monoclinic ZnWO4, O self-interstitial (O_i)
functional: r2SCAN with HSE06 band edges
remark: further charges may be stable
N_unpaired (q = +1): 1
N_unpaired (q = 0): 0.00
N_unpaired (q = -2): 0.00

La2Si2O7 [#1], C-on-O substitution (CO), site 1a: 0.56 0.63 0.11
functional: HSE
(4+/2+) level relative to the valence band maximum: 1.25 eV
(4+/2+) level's depth below the conduction band minimum: 4.91 eV
(2+/+) level relative to the valence band maximum: 2.78 eV
(2+/+) level's depth below the conduction band minimum: 3.38 eV
(-/2-) level relative to the valence band maximum: 3.82 eV
(-/2-) level's depth below the conduction band minimum: 2.34 eV

tetragonal AgGaS2, Si-on-Ga substitution (SiGa)
functional: DD-RSH-CAM
(+/0) level relative to the valence band maximum: 2.80 eV
(+/0) level's depth below the conduction band minimum: 0.03 eV

nitratine (NaNO3) [R-3c], (10-14) surface, ending in O over NaNO, from the bulk band edges
functional: HSE
ionization potential: 7.99 eV